DFT results

Ni$_{7}$FeGe$_{8}$Te$_{8}$O$_{48}$ (#147) | r2SCAN+U | shear modulus G 80 GPa | modulus of elasticity in tension 205 GPa
Ca$_{2}$MgCrO$_{6}$ (#14) | r2SCAN+U | shear modulus G 84 GPa | modulus of elasticity in tension 214 GPa
K$_{2}$BeS$_{2}$ (#72) | r²SCAN | shear modulus G 16 GPa | modulus of elasticity in tension 41 GPa
Ti$_{3}$V$_{2}$Si$_{3}$ (#193) | PBEsol | shear modulus G 95 GPa | modulus of elasticity in tension 240 GPa
TiNi8InGa6 (P4/mmm) | r2SCAN+rVV10 | shear modulus G 50 GPa | modulus of elasticity in tension 138 GPa
TiGeO4 (I-4m2) | r²SCAN | shear modulus G 76 GPa | modulus of elasticity in tension 204 GPa
Ni$_{2}$Cu$_{5}$Sn$_{6}$Bi$_{2}$ (#164) | r²SCAN | shear modulus G 34 GPa | modulus of elasticity in tension 90 GPa
Si5O(AsO4)6 (R-3) | r²SCAN | shear modulus G 54 GPa | modulus of elasticity in tension 132 GPa